DFT results

[PBEsol ΔSCF on r²SCAN+rVV10 geometries] amorphous SiO2 with a surface OH density of 4.1 nm⁻², surface O atom (bonded to H and Si, and to Al of the adsorbate; donating an H bond to O; 1.5 Å below the adsorbate-free surface's top heavy atom) beside the adsorbed product of the step O-H* + O-AlMe(OiPr)* → (O)2Al(OiPr)* + CH4 (earlier: AlMe2(OiPr) monomer binds at O-H and loses Me as CH4), coverage = 0.69/nm2 (remark: its lab check passed, but had no case like this; one small patch, and a learned potential made the glass; the surface is metastable, as it has a lower form; the product may have lower forms): O 1s XPS binding energy referred to the vacuum level of the surface before adsorption and calibrated to a single measured peak = 539.43 eV, O 1s core-level shift with respect to the substrate line = 1.26 eV
[r²SCAN ΔSCF on r²SCAN+rVV10 geometries] hydroxylated monoclinic HfO2(-111), with 2.3 terminal OH and 2.3 bridging OH per nm², O atom (bonded to C, and to Hf of the surface; O-C 1.17 Å, O-surface Hf 2.52 Å; one of 2 alike) of intact adsorbed Mo(CO)6, coverage 0.76 per nm² (remark: its lab check passed, but had no case like this; a bond of the surface opens): O 1s XPS binding energy referred to the vacuum level of the surface before adsorption and calibrated to a single measured peak = 538.21 eV, O 1s core-level shift with respect to the substrate line = 3.00 eV, initial-state term of ΔE_B(O 1s) relative to the substrate line = 2.60 eV, final-state relaxation term in BE(O 1s) − BE(substrate O 1s) = 0.40 eV
[PBEsol ΔSCF on r²SCAN+rVV10 geometries] fluorinated alpha-Al2O3(0001) with 15.3 × 10¹⁴ bridging F atoms/cm², surface O atom (bonded to 4 Al; 2.1 Å below the surface's top heavy atom; one of 21 alike) (remark: its lab check passed, but had no case like this): O 1s core-electron binding energy (CEBE) relative to vacuum after calibration to a single measured line = 538.22 eV